DFT results

formula; method; work of separation [J/m²]; shortest distance across [Å]; interface dipole [eV]
AgScO2 (0001)/MgPSe3 (0001); r2SCAN+rVV10; 0.82; 2.47; -0.04
Ba3SiO5 (001)/Ba4Sb2O (001); r2SCAN+rVV10; 0.75; 2.38; -2.20